Simulation summary

interstitially incorporated C close to where the SiO2 film meets the 4H-SiC(11-20) substrate, 2.2 Å into the amorphous SiO2 from interface 1, bonded to 1 O + 1 Si at charge +2, bonded to 1 O + 2 Si at charge -2 by TASK (remark: one site in one model; one charge is only metastable; includes a wider rearrangement of the stack; the defect moves or rebonds away from this site; the same calculation in HSE06 missed its lab check) → (+2/+1) charge transition level above the VBM of 4H-SiC -0.84 eV